DFT results

We ran r2SCAN+D3(BJ)-ATM on CsRbNa₂TiTe₄ (P2) and found that its orientationally averaged effective hole mass (harmonic average) is 0.884 m_0 and its highest Γ-point phonon frequency of the simulation cell is 290.6 cm⁻¹.
We ran HSE06+D3 on ordered GaTe₀.₇₅Se₀.₂₅ (P3m1) (+2.25% shear strain between [0001] and [11-20]) and found that its lowest zone-centre optic mode frequency (negative when imaginary) is 11.78 cm⁻¹.